DFT results

[rev-vdW-DF2] Sr₃Pd₄Bi₂Sb₂ in P3̄m1, no. 164, neutral Pd monovacancy (V_{Pd}) (3-fold site), 44-atom cell, from the pure elements (remark: doubtful: it includes the strain energy of another functional's geometry): defect formation energy = 0.8 eV
[HSE06] Ba₂CaFeO₆ in Fm3̄m, no. 225: magnetic moment per atom = 0.4 μB/atom
[OFR2] In₈P₅Sb₃ in Pm, no. 6, Te incorporated on the Sb sublattice (Te_{Sb}) (site 1 of 3), 1 in 6 (remark: doubtful: it includes the strain energy of another functional's geometry): substitution energy = 0.0 eV
[LDA] ZrTeS₄, neutral Te monovacancy (V_{Te}) in a sheet, 36-atom cell: electron affinity χ = 6.7 eV
[BEEF-vdW] 2H-NbS2 in P63/mmc, Si substituting for S, 1 in 16 (remark: doubtful: it includes the strain energy of another functional's geometry): substitution energy = 2.1 eV
[HSE12] CoAsO4 in Imma, (110) surface, 6.0 Å film: electron affinity χ = 4.0 eV
[PET-MAD-S 1.6 (machine-learned potential)] CdZn₂S₂Se in R3m, no. 160, neutral Zn monovacancy (V_{Zn}) (next to 3 S and 1 Se), 24-atom cell, from the pure elements: defect formation energy = 3.8 eV
[SCAN+rVV10] Na4CoO4 in P-1, Cl substituting for O (site 4 of 4), 1 in 16 (remark: not the ground state; doubtful: it includes the strain energy of another functional's geometry): substitution energy = 0.4 eV
[PBEsol] TiNbCu in P4/nmm, no. 129: calculated E_gap = 0.0 eV
[r2SCAN+D3(BJ)] PoSbBr in P3m1, no. 156, ultrathin sheet, 1 layer: heat of formation = -0.3 eV/atom
[PBEsol] AgAl, (100) film, about 9 Å thick ({110} on the underlying cubic axes), with In for the outermost Al (remark: doubtful): density of states N(E) averaged over approximately EF ± 0.2 eV = 0.381 states/eV per atom
[PBEsol+DMFT] Ta₂MnSe₄ in P1̄, no. 2, Fe incorporated on the Mn sublattice (Fe_{Mn}), 1 in 4: maximum PM-phase persistent d-shell moment = 4.052 μB, largest unscreened (instantaneous) d-shell local moment = 4.133 μB